| Crystal | System | Theory | Remark | Result |
|---|---|---|---|---|
| low-cristobalite SiO₂ (101) facet terminated by single silanols at 4.9/nm² | surface O atom (bonded to H, and to Xe of the adsorbate; accepting an H bond from O, donating an H bond to O; 1.4 Å above the adsorbate-free surface's top heavy atom) beside reacted XeF2 (split into FHOXe (with OH from the slab, with no bond to the surface) and F (on Si)), coverage = 0.61/nm2 | r2SCAN ΔSCF on r2SCAN+rVV10 geometries | its lab check passed, but had no case like this; other products may be lower | O 1s XPS binding energy referred to the vacuum level of the surface before adsorption and calibrated to a single measured peak 537.54 eV; O 1s BE shift from the substrate signal -0.43 eV; initial-state O 1s chemical shift referenced to the substrate signal 0.13 eV; final-state contribution to the O 1s core-level shift relative to the substrate peak -0.56 eV |
| InGaZnO₄ (amorphous, 6.9 surface OH per nm²) | surface O atom (bonded to Zn and Ga, and to B of the adsorbate; 0.5 Å below the adsorbate-free surface's top heavy atom) beside intact adsorbed BF3, coverage = 0.86/nm2 | HSE06 ΔSCF on r2SCAN+rVV10 geometries | its lab check passed, but had no case like this; one small patch, and a learned potential made the glass; the surface is metastable, as it has a lower form; partly dissociated, with a bond stretched by over 18%; a bond of the surface opens | O 1s XPS binding energy referred to the vacuum level of the surface before adsorption and calibrated to a single measured peak 536.09 eV; O 1s BE shift from the substrate signal 1.55 eV |
| hydroxylated wurtzite ZnO(0001), with 5.6 bridging OH per nm² | O atom (in CH4InO; bonded to H and In, and to Zn of the surface) of the adsorbed product of the step O-InMe2* + H2O → O-InMe(OH)* + CH4 (earlier: InMe3 binds at O-H and loses Me as CH4), coverage 0.92 per nm² | PBEsol ΔSCF on r2SCAN+rVV10 geometries | its lab check passed, but had no case like this; the slab has an unscreened polarization field; the slab's own field lowers the top's lines by roughly 0.2 eV against the substrate's; the product may have lower forms | O 1s XPS binding energy referred to the vacuum level of the surface before adsorption and calibrated to a single measured peak 534.72 eV; O 1s BE shift from the substrate signal 1.20 eV |
| o-Hf₀.₅Zr₀.₅O₂(100) on a-Al₂O₃ | mean line of the regular O atoms inside the orthorhombic Hf0.5Zr0.5O2 in a stack | PBEsol ΔSCF on HSE06 geometries | one small model of the interface; the alloy is an ordered stand-in | core-level O 1s binding energy (from the valence band maximum of orthorhombic Hf0.5Zr0.5O2, calibrated to one measured line) 528.40 eV |